Computed values

SnHf4Ge (P4/mcc, no. 124) | r2SCAN | occupation n_4s per Ge atom 1.3 | centre of gravity of the occupied Ge 4s states with respect to the Fermi energy -9.23 eV | occupation n_4p per Ge atom 3.0 | centre of gravity of the occupied Ge 4p states with respect to the Fermi energy -3.35 eV